* V$_{2}$Ir$_{7}$ (Cmmm, No. 65): GGA-PBE density 18.89 g/cm3, decomposition energy (negative if stable) 17 meV atom⁻¹, cohesive energy of the solid 7.34 eV per atom, total density of states (TDOS) at E$_{F}$ 0.59 per eV per atom
* KFe2AuTe4 (P2): r2SCAN+rVV10 average volume per atom 32.2 Å³ per atom